Calculations on rock-salt HfC (Fm-3m) with GGA-PBE yield a B0 of 240 GPa. In the lab, HfC (Fm-3m) shows a bulk modulus of 241 GPa (298 K).
With GGA-PBEsol, we obtain for CaSe2Te2Y2 (P2/m) a B0 of 39 GPa.
Calculations on AlGaInO6Sc (Cm) with SevenNet-0 (machine-learned potential) yield a B0 of 139 GPa.
With GGA-PBEsol, we obtain for the yttrium oxide Y2O3 (Pbcn) a B0 of 157 GPa. In the lab, Y2O3 (Ia-3) shows a bulk modulus of 143 GPa.
Calculations on the magnesium zinc cadmium oxide Mg2Zn5CdO8 (Pm) with MACE-MPA-0+D3(BJ) (machine-learned potential) yield a B0 of 125 GPa.
With GGA-PBEsol, we obtain for Ge2SbAuTe5 (P3m1) a B0 of 61 GPa.
Calculations on Ge3C (P3m1) with PET-OMat-S (machine-learned potential) yield a B0 of 81 GPa.
Calculations on half-Heusler PtSbSc with MACE-MPA-0 (machine-learned potential) yield a B0 of 114 GPa.
Calculations on the silver selenide AgSe3 (Im-3m) with revPBE+D3(BJ) yield a B0 of 82 GPa.
Calculations on ordered In0.5Ga0.5S (R3m) with PBE+D3(BJ) yield a B0 of 32 GPa.
With SevenNet-l3i5 (machine-learned potential), we obtain for Ba4BrClF4I2 (I4mm) a B0 of 23 GPa.
With PET-MAD-S 1.6 (machine-learned potential), we obtain for YScN2 (C2/m) a B0 of 159 GPa.